Formula	Symmetry	System	Theory	CBM depth below vacuum [eV]
YCu7O12	Im-3, #204	(100)-oriented surface, top layer half a layer of Cu, then 2 O, from the bulk band edges	HSE06	5.91